DFT results

With rVV10, we obtain for a neutral platinum-site vacancy (V_Pt) (site 3 of 5) in PtSeTe [P3m1] (45-atom supercell, referenced to the pure elements) a ΔEf of 1.89 eV.
Calculations on the (010) surface plane of MnCr2TaO8 [Cmmm] (9.6 Å thin film) with r²SCAN+rVV10 (remark: not the ground state; doubtful: it includes the strain energy of another functional's geometry) yield a surface formation energy of 1.20 J m-2.
Calculations on MgLa14Bi [P4/mmm] with r2SCAN yield an electronic DOS in a window of about ±0.4 eV centered on the Fermi energy of 1.349 states/eV per atom.
Calculations on ordered AgTaSe2.5S0.5 [Cm] with r2SCAN yield a V/N of 21.0 Å3/atom.